{"formula": "bare Al(111)", "case": "ordered monolayer of the sulfonic acid C8H18O3S (R-SO3H → RSO3* + ½ H2, R = octyl), 4.84 molecules per nm², 1 per cell", "xc": "rev-vdW-DF2", "remark": "this kind of calculation missed its lab check; such tilts were far too large", "angle between the chain axis and the surface normal [°]": 35}